DFT (PBEsol) run on Ag1 Pd9 Zr2 (No. 123), Co incorporated on the Pd sublattice (site 3 of 4), 1 in 18 finished: density of states N(E) averaged over approximately E_F ± 0.4 eV = 0.642 states/eV per atom, spin polarization around the Fermi energy = -19.59 %, total magnetic moment per cell = 1.765 Bohr magnetons, largest atomic spin magnetic moment = 1.373 Bohr magnetons
hybrid DFT (HSE06) run on Ga1 Mg1 Pd2 (No. 123), neutral Ga antisite on the Pd site, 32-atom cell finished: density of states N(E) averaged over approximately E_F ± 0.4 eV = 0.301 states/eV per atom
rev-vdW-DF2 run on S4 V1 W1 (No. 187), Cr incorporated on the vanadium sublattice, 1 in 4 (remark: doubtful: the average over energy may be far from the value at the Fermi level itself, and can even change the other way) finished: density of states N(E) averaged over approximately E_F ± 0.4 eV = 0.378 states/eV per atom
rev-vdW-DF2 run on Ba2 Ca1 O6 Re1 (No. 87), Ta incorporated on the Re sublattice, 1 in 4 finished: density of states N(E) averaged over approximately E_F ± 0.4 eV = 0.341 states/eV per atom
optPBE-vdW run on C1 N1 Ti6 (No. 163) finished: density of states N(E) averaged over approximately E_F ± 0.4 eV = 0.984 states/eV per atom
DFT (r2SCAN) run on Ag1 Mg5 Rh1 (No. 123) finished: density of states N(E) averaged over approximately E_F ± 0.4 eV = 0.384 states/eV per atom
r2SCAN+rVV10 run on Cu2 Fe2 La3 Si4 (No. 71), neutral B in an interstitial position, 33-atom cell finished: density of states N(E) averaged over approximately E_F ± 0.4 eV = 0.582 states/eV per atom
DFT (r2SCAN) run on Fe6Ga2B (P31m), Cd substituting for Ga, 1 in 6 finished: density of states N(E) averaged over approximately E_F ± 0.4 eV = 0.469 states/eV per atom, spin polarization around the Fermi energy = -55.59 %, total magnetic moment per cell = 45.96 Bohr magnetons, largest atomic spin magnetic moment = 2.811 Bohr magnetons
DFT (r2SCAN) run on Ga1 Ir3 Si4 Y2 (No. 115) finished: density of states N(E) averaged over approximately E_F ± 0.4 eV = 0.442 states/eV per atom
hybrid DFT (HSE06) run on Al2 Pd1 Sc4 Zn1 (No. 166), neutral Sc antisite on the Zn site, 32-atom cell finished: density of states N(E) averaged over approximately E_F ± 0.4 eV = 0.555 states/eV per atom
BEEF-vdW run on Ti3Se4 (P63/m) (remark: doubtful: the average over energy may be far from the value at the Fermi level itself, and can even change the other way) finished: density of states N(E) averaged over approximately E_F ± 0.4 eV = 0.647 states/eV per atom
SOGGA run on Bi1 La6 Se5 (No. 12) finished: density of states N(E) averaged over approximately E_F ± 0.4 eV = 0.578 states/eV per atom
DFT (PBEsol) run on Al4 Fe3 (No. 12) finished: density of states N(E) averaged over approximately E_F ± 0.4 eV = 0.626 states/eV per atom, spin polarization around the Fermi energy = -31.98 %, largest atomic spin magnetic moment = 1.934 Bohr magnetons
optB88-vdW run on YNi2Al3 (P6/mmm), neutral Y vacancy (6-fold site), 36-atom cell finished: density of states N(E) averaged over approximately E_F ± 0.4 eV = 0.459 states/eV per atom
DFT (PBEsol) run on Al2 Ni1 Rh1 (No. 123) (remark: doubtful: the average over energy may be far from the value at the Fermi level itself, and can even change the other way) finished: density of states N(E) averaged over approximately E_F ± 0.4 eV = 0.486 states/eV per atom
DFT (r2SCAN) run on Al1 Hf1 O6 Sr2 (No. 225), neutral Al-site vacancy, 40-atom cell finished: density of states N(E) averaged over approximately E_F ± 0.4 eV = 0.626 states/eV per atom
DFT (PBEsol) run on Fe8 Hf2 Ta1 Zr1 (No. 156), Y incorporated on the Hf sublattice (next to 12 Fe, 3 Hf and 1 Ta), 16.7% Y finished: density of states N(E) averaged over approximately E_F ± 0.4 eV = 1.085 states/eV per atom, spin polarization around the Fermi energy = -10.78 %, total magnetic moment per cell = 31.79 Bohr magnetons, largest atomic spin magnetic moment = 1.624 Bohr magnetons
r2SCAN-L run on Cl10 K4 O1 W2 (No. 139), neutral K-site vacancy (10-fold site), 34-atom cell finished: density of states N(E) averaged over approximately E_F ± 0.4 eV = 0.635 states/eV per atom
hybrid DFT (HSE06) run on C6 Mo1 Si5 (No. 156) finished: density of states N(E) averaged over approximately E_F ± 0.4 eV = 0.117 states/eV per atom
optB88-vdW run on Nb14 Sn1 V1 (No. 123), Zr incorporated on the Nb sublattice (site 3 of 5), 1 in 28 finished: density of states N(E) averaged over approximately E_F ± 0.4 eV = 1.179 states/eV per atom
vdW-DF2 run on Pd2 Te3 (No. 166), neutral Te antisite on the Pd site, 35-atom cell finished: density of states N(E) averaged over approximately E_F ± 0.4 eV = 0.538 states/eV per atom
vdW-DF3-opt2 run on Hf3 Si2 (No. 127) finished: density of states N(E) averaged over approximately E_F ± 0.4 eV = 0.670 states/eV per atom
DFT (PBEsol) run on Ge2 In3 Mg3 Ni1 (No. 157), neutral In-site vacancy, 27-atom cell finished: density of states N(E) averaged over approximately E_F ± 0.4 eV = 0.324 states/eV per atom
HSE03 run on TaIr (Pmma), Cr substituting for Ir (site 1 of 2), 1 in 12 finished: density of states N(E) averaged over approximately E_F ± 0.4 eV = 0.646 states/eV per atom